Simulation summary

1. polar orthorhombic (Pca21) ZrO2 with Gd on 6.25% of the cation sites and compensating vacancies on 1.56% of the O sites, (111) film at -2% biaxial strain, one quasi-random Zr30Gd2O63 cell: r²SCAN+rVV10 (remark: the polar phase is strongly distorted) effective coordination number around Gd 7.5, average length of bonds to Gd 2.344 Å, effective coordination number around Zr 6.6, average length of bonds to Zr 2.136 Å, effective coordination number around O 3.4, average length of bonds to O 2.145 Å
2. the gas-phase ligand exchange In(CH3)3 + SiH2Cl2 → In(CH3)2Cl + SiH2ClCH3: CCSD(T)//ωB97X-D3(BJ) (remark: not checked against measurements) molar reaction enthalpy ΔrH at T = 298 K -73.8 kJ/mol
3. adlayer of acac on Ni/Si-terminated NiSi(010) (axes b < a < c), 1.73 nm² cell, acac: acetylacetonate: rev-vdW-DF2 (remark: a forced packing, past saturation) work function at a coverage of 4.0 per nm² 3.80 eV, mean Bader charge per adsorbate at 4.0 per nm² -1.26 e, work function at a coverage of 4.6 per nm² 3.47 eV, mean Bader charge per adsorbate at 4.6 per nm² -1.18 e
4. clean (0001) surface of ruthenium, benzenethiol adsorbed, at a gas pressure of 10 Pa, in a 1.01 nm² simulation cell: transition-state theory on rev-vdW-DF2//r²SCAN+rVV10 (remark: this method missed its lab check on desorption) log10(θ) at adsorption-desorption equilibrium for the intact molecule, 250 °C, reactions ignored 0.0
5. Cu_i in a-SiCN:H ([H] = 39 at.%), charge state +1, averaged over the lowest-energy site in each cell: r²SCAN (remark: the glass is a bond-switching model) Bader partial charge of copper 0.49 e, total magnetization 0 μB
6. InP (F-43m) with Ge on 1.56% of the P sites (3.1×10²⁰ cm⁻³), periodic array of neutral dopants, at the undoped r2SCAN+rVV10 lattice, no spin-orbit coupling: LAK on r²SCAN geometries (remark: not checked against measurements; its carriers are neither clearly free nor bound) band velocity relative to the undoped band's (corrected for the array's band folding, valence band, at the level that one hole per dopant would reach) 0.81, Bloch spectral weight retained by the unfolded valence band at the level corresponding to one hole per dopant 57 %, share of the band on Ge (valence band, at the level that one hole per dopant would reach) 13 %, share of the band on the replaced atom before doping (valence band, at the level that one hole per dopant would reach) 1.2 %
7. the gas-phase dissociative ionization e⁻ + TaCl4(acac) → TaCl4 + acac⁺ (rearranged) + 2 e⁻, acac: acetylacetonato: ωB97M-V//ωB97X-D3(BJ) (remark: not checked against measurements) Eth (thermochemical, 0 K) 12.53 eV
8. amorphous InZnO_x (In/Zn = 1/1), O atom (bonded to 2 In and 2 Zn; 3.52 Å from the defect) at interstitial H (charge -1; as a hydroxyl; nearest metals Zn at 2.5 Å, In at 2.6 Å, In at 2.7 Å, Zn at 2.8 Å and In at 2.8 Å): r²SCAN (remark: not checked against measurements; a learned potential made the glass; it may ionize in a larger cell; metals trap two of the electrons, and in HSE06 such forms are almost never as stable as charge +1; includes a lasting rearrangement of the glass; without the cell's charged background, about 0.2 eV higher per unit of positive charge; with the core hole its sign may differ) initial-state oxygen 1s core-electron binding energy minus its mean value in the film without defects -0.14 eV, O 1s binding energy shift in the initial-state approximation, relative to the same atom without the defect -0.57 eV
9. MgO (Fm-3m), recoiling O atom, bonded to 6 Mg, 184-atom cell at 0 K, kicked about 3° off [100], 3° from pointing at a bonded neighbour, on a line that passes 0.1 Å from the Mg atom 2.1 Å ahead, one trajectory after a recoil of 106 eV: RPBE on r²SCAN geometries (remark: not checked against measurements) stored defect energy after relaxation 10.17 eV
10. amorphous multicomponent oxide with In, Ga and Zn cations in a mole ratio of 1:1:4, O atom (bonded to 1 In and 3 Zn; 3.93 Å from the defect) at an O vacancy holding two H (charge 0; as two H on metals; the missing O was bonded to 2 Ga and 1 Zn; nearest metals Zn at 1.9 Å, Ga at 1.9 Å, Ga at 2.1 Å, Ga at 3.0 Å and Ga at 3.1 Å): LAK on r²SCAN geometries (remark: such values missed their lab check; a learned potential made the glass; includes a lasting rearrangement of the glass) nuclear quadrupole coupling constant C_Q of ¹⁷O 2.97 MHz
11. cyclo[CCCHCHCH]* → CCHCHCHC* on the Al/Sc-terminated (111) surface of Al3Sc: RPBE//rev-vdW-DF2 (remark: not checked against measurements) ΔE_rxn (species adsorbed separately) 0.66 eV
12. bare Mo(110), reaction MoCl5 → MoCl4* + Cl* at a full inhibitor layer of hexafluoroacetylacetone (enol) (bound by Hhfac → C5HO2F6* + ½ H2; 2.6 per nm²), 1.54 nm² cell, gas at 10 Pa: transition-state theory on optB88-vdW//r²SCAN+rVV10 (remark: not checked against measurements; from a constrained structure, not a true saddle; its electronic state is in doubt; the top may be a constrained point on the way into the layer; with estimated vibrations) base-10 logarithm of the reverse rate coefficient in s⁻¹ at 400 °C 4.3